First-principles data

C₇H₈N₄Se (P2₁, monoclinic)
functional: HSE06+D3(BJ)
remark: doubtful
mean electron effective mass: 5.47 electron masses

Ba2SrZr2TiO9 (P-3m1)
functional: hybrid DFT (HSE06)
mean electron effective mass: 0.60 electron masses

Ga₂MgN₄Sn (Pmm2, orthorhombic)
functional: DFT-PBEsol
mean electron effective mass: 0.11 electron masses

C3BrN (P21/m)
functional: r²SCAN+D3(BJ)
mean electron effective mass: 0.99 electron masses

BeZn3Se4 (P-43m), +1.5% uniaxial strain along [001]
functional: DFT (r2SCAN)
mean electron effective mass: 0.16 electron masses

BaPb2P2O8 (R3m)
functional: OFR2
mean electron effective mass: 0.79 electron masses

ordered GeS₀.₅Se₀.₅ (Pmn2₁, orthorhombic), ε_biax = -0.8% in the (010) plane
functional: MS2
remark: doubtful
mean electron effective mass: 0.30 electron masses

ordered Cd₀.₁₂₅Mg₀.₈₇₅S₀.₇₅Se₀.₂₅ (P3m1, trigonal)
functional: DFT-PBEsol
mean electron effective mass: 0.24 electron masses

AlH₅Na₂ (P4/mmm, tetragonal), +3.6% (110) biaxial strain, out-of-plane dimension fixed
functional: AM05
mean electron effective mass: 0.43 electron masses

Ag₂BiScSe₄ (Amm2, orthorhombic)
functional: DFT (r2SCAN)
mean electron effective mass: 0.50 electron masses

KNaBeGeBr6 (R3), on the lattice of KNaBeGeCl6
functional: DFT (r2SCAN)
mean electron effective mass: 0.99 electron masses

anosovite-type tritantalum pentanitride, -3% axial strain in the [100] direction
functional: DFT (r2SCAN)
mean electron effective mass: 0.45 electron masses

Cd₃PbSSe₃ (P3m1, trigonal)
functional: MS0
mean electron effective mass: 0.28 electron masses

K3AsS4 (I-43m)
functional: hybrid DFT (HSE06)
mean electron effective mass: 0.76 electron masses

LaNO₂Zr (Pmma, orthorhombic)
functional: DFT-PBEsol
mean electron effective mass: 0.49 electron masses

Ba₂BiCa₂PS (I4mm, tetragonal)
functional: rSCAN
mean electron effective mass: 0.24 electron masses